DFT (PBEsol) run on Sr2Ca3Ir2 (C2/m) finished: bulk modulus = 38 GPa
PET-OMAD-S (machine-learned potential) run on Cu2SiSe3 (Cmc21) finished: bulk modulus = 71 GPa
WC run on NaPbRhH6 (F-43m) finished: bulk modulus = 42 GPa
EAM (force field) run on Ag3Co3Al (R3m) finished: bulk modulus = 137 GPa
DFT (r2SCAN) run on NbIr2Co (Ama2) finished: bulk modulus = 308 GPa
PET-OMat-S (machine-learned potential) run on CsRb2TcO4 (I-4) finished: bulk modulus = 27 GPa
PET-MAD-S 1.6 (machine-learned potential) run on Cu2HgSiSe2Te2 (Ama2) finished: bulk modulus = 56 GPa
DFT (PBEsol) run on Lu4FeZn3 (P4/mmm) finished: bulk modulus = 83 GPa
MACE-MPA-0 (machine-learned potential) run on SnB2ZrO6 (R-3) finished: bulk modulus = 103 GPa
hybrid DFT (HSE06) run on Ca2AlNbO6 (Fm-3m), on the lattice of Sr2AlNbO6 finished: bulk modulus = 158 GPa
DFT (r2SCAN) run on LaCoPtSi2 (P4/nmm), on the lattice of LaIrPtSi2 finished: bulk modulus = 111 GPa
DFT (r2SCAN) run on KRb5Cu2Br4 (C2/m), on the lattice of KRb5Au2Br4 finished: bulk modulus = 12 GPa
EAM (force field) run on CoPt5 (Cmmm) finished: bulk modulus = 287 GPa
DFT (PBEsol) run on Zr3Ta5N8 (Amm2), on the lattice of Ta5Nb3N8 finished: bulk modulus = 381 GPa
MACE-MPA-0 (machine-learned potential) run on CuHgTlTe3 (Cm) finished: bulk modulus = 37 GPa
hybrid DFT (HSE06) run on BiGaCl6 (R-3), on the lattice of BiAlCl6 finished: bulk modulus = 28 GPa